Compound, Space group, Case, Method, Remark, a_iso(²⁷Al) [MHz], ²⁷Al anisotropic hyperfine constant b (A∥ = a + 2b) [MHz]
wurtzite AlN, P63mc, "C on N's site next to a vacancy of N, charge +3, spin 1/2, about Cs symmetry, nucleus: Al with 3 N at 1.87 to 1.88 Å and 1 C at 2.08 Å, 2.08 Å from the atom with the most spin, mean of 2 alike", PBEsol on HSE06 geometries, the isotropic part lacks core polarization, 12.5, 9.80
alpha-alumina, "R3̄c, #167", "chlorine–vacancy complex (Cl_O–V_O), charge 0, spin 1/2, about C1 symmetry, nucleus: Al with 5 O at 1.82 to 2.06 Å, 2.56 Å from the atom with the most spin", HSE06, the isotropic part lacks core polarization, 457, 22.4
diamond cubic Si, Fd-3m, "Al on Si's site next to interstitial Cr, charge +1, spin 2, about Cs symmetry, nucleus: Al with 4 Si at 2.36 to 2.55 Å and 1 Cr at 2.48 Å, part of the defect, 2.48 Å from the atom with the most spin", PBEsol on HSE06 geometries, the isotropic part lacks core polarization, -4.86, -2.02
gallium nitride, -, "aluminum–vacancy complex (Al_Ga–V_Ga), charge -1, spin 1, about C1 symmetry, nucleus: Al with 4 N at 1.80 to 1.92 Å, part of the defect, 3.87 Å from the atom with the most spin", HSE06, the isotropic part lacks core polarization, -1.67, 0.20
monoclinic hafnium oxide, -, "substitutional aluminum impurity at the hafnium site (Al_Hf), charge +1, spin 1, about C1 symmetry, nucleus: Al with 6 O at 1.84 to 2.10 Å, part of the defect, 2.1 Å from the atom with the most spin", HSE06, "a lower, rearranged state exists; the isotropic part lacks core polarization", -7.74, 0.41
wurtzite ZnO, P63mc, "Al on Zn's site next to a vacancy of Zn, charge +1, spin 1, about Cs symmetry, nucleus: Al with 4 O at 1.73 to 1.81 Å, part of the defect, 4.8 Å from the atom with the most spin", r2SCAN on HSE06 geometries, the isotropic part lacks core polarization, -0.39, 0.10
4H-silicon carbide, -, "aluminum–vacancy complex (Al_Si–V_C), 4H polytype, charge 0, spin 1/2, on the hexagonal site of C and the quasi-cubic site of Si, about Cs symmetry, nucleus: Al with 3 C at 1.96 to 1.97 Å, part of the defect, 3.11 Å from the atom with the most spin", PBEsol on HSE06 geometries, the isotropic part lacks core polarization, -5.34, -0.60